Simulation summary

| Formula | Space group | Theory | Mean density of states in a window of roughly ±0.4 eV centred on EF [states/eV per atom] |
|---|---|---|---|
| hexagonal CaNi3Si2 | P6/mmm, No. 191 | AM05 | 0.559 |